DFT results

CePd2Zn3 (space group P6/mmm) / PBEsol / volume 17 Å³/atom